## Cr3PdN (Pm-3m, cubic)
OFR2 results
remark: the magnetic order is undecided
largest site-resolved magnetic moment: 1.90 Bohr magnetons
magnetization: 0.31 T
abs((N_↑ − N_↓)/(N_↑ + N_↓)) at E_F: 10 %
energetic preference for ferromagnetism over the lowest-lying alternative ordering: -198 meV per magnetic atom